Calculated properties

- hexagonal TiGeC₂ (#186): GGA-PBEsol (remark: doubtful) conduction-band effective mass 0.45 m_e
- rhombohedral Ba₃AsPO₈ (#160), uniaxial [0001] strain of +4.5%, laterally clamped: PBEsol+D3 conduction-band effective mass 0.47 m_e